Calculated properties

r2SCAN run on K2Ba7Al12O24Te (space group R3m) finished: mean atomic volume = 19 Å³/atom
r2SCAN+rVV10 run on RbSnSb (space group P63mc) finished: compression modulus = 25 GPa
r2SCAN+U run on NiTi3O8 (space group Cmmm) finished: shear modulus = 113 GPa, elastic modulus = 292 GPa
r2SCAN run on TaNi5Be2 (space group P4/mmm) finished: volumetric mass density = 9.85 g/cm³, signed distance to the hull of all other phases (positive above) = 47 meV atom⁻¹, atomization energy per atom = 5.21 eV/atom, density of states at the Fermi level = 0.60 per eV per atom
r2SCAN+rVV10 run on Li2V7Si4S16 (space group P1) finished: heat of formation = -1.1 eV/atom
r2SCAN run on silicon dioxide (space group I-42d), (110) slab (remark: perhaps lowered by a distortion) finished: surface energy = 2.0 J m-2; vs observed: SiO2 (phase not stated): mean surface energy 0.307 J/m² (silica)
HSE06 run on Be3TaN3 (space group P6_3/mmc) finished: calculated electronic band gap = 2.1 eV
rev-vdW-DF2 run on Tl2CaSe2 (space group R-3m) finished: total magnetic moment per atom = 0.0 μB/atom
r2SCAN run on Ba4AgTa3O12 (space group R-3m) finished: volumetric mass density = 7.86 g/cm³, signed distance to the hull of all other phases (positive above) = 23 meV atom⁻¹, atomization energy per atom = 6.50 eV/atom
r2SCAN, of the electrons alone, at long wavelengths run on Ca3MoO6 (space group R3) finished: refraction index = 2.042, refractive index anisotropy (Δn) = 0.018
r2SCANh run on Zn18Ga3Al20As19S20 (space group Cm) finished: heat of formation = -0.8 eV/atom
r2SCAN+rVV10 run on Na15SrO(CN2)7(OH) (space group Cm) finished: heat of formation = -0.8 eV/atom
r2SCAN+rVV10 run on Cs7K2Ag3As2I6 (space group R-3m) finished: heat of formation = -1.2 eV/atom
r2SCAN run on V7S12 (space group C2/m) finished: total magnetic moment per atom = 0.6 μB/atom
r2SCAN run on Pd2CuAl (space group I4/mmm) finished: volumetric mass density = 9.28 g/cm³, signed distance to the hull of all other phases (positive above) = -19 meV atom⁻¹, atomization energy per atom = 4.56 eV/atom, density of states at the Fermi level = 0.23 per eV per atom
r2SCAN+rVV10 run on Pb2WMoO8 (space group I-4) finished: total magnetic moment per atom = 0.0 μB/atom
r2SCAN run on In4Nb7Mo5O24 (space group Amm2) (remark: the magnetic order is undecided) finished: highest magnetic moment on any atom = 0.09 μ_B, magnetization = 0.01 T, abs(P(E_F)) = 21 %
r2SCAN run on CsSr3Zn3Si20 (space group P42/mmc), (101) surface finished: vacuum work function = 3.5 eV
r2SCAN run on PdRhO4 (space group P2/m) finished: shear modulus = 98 GPa, elastic modulus = 255 GPa
HSE06 run on Y3As5O12 (space group I-43m) finished: total magnetic moment per atom = 0.0 μB/atom
r2SCAN+rVV10 run on Rb2Bi6O3S6Cl2 (space group P-1), (001) slab finished: surface energy = 0.1 J m-2
r2SCAN run on Ti3NbAl2 (space group P-3m1) finished: shear modulus = 68 GPa, elastic modulus = 175 GPa
r2SCAN run on Hf2O3Se (space group P21/c) finished: compression modulus = 130 GPa
r2SCAN+rVV10 run on 4H-silicon carbide (space group P6_3mc) finished: electron DOS mass = 0.76 m_e, hole DOS mass = 2.30 m_e, smallest vertical gap to the next band up among states near the conduction band edge = 0.11 eV, electron effective mass in the lightest direction = 0.34 m_e, largest principal value of the conduction-band effective mass tensor = 0.38 m_e, splitting between the spin-up and spin-down conduction band minima = 0.00 eV; vs observed: electron mass 0.36 m_e (4H, 300 K)